Crystal, Symmetry, Method, Theoretical minimum direct band gap [eV]
MgSnP2, Pmc21, r²SCAN, 1.09
Mg3ZrO5, P-1, r²SCAN, 4.29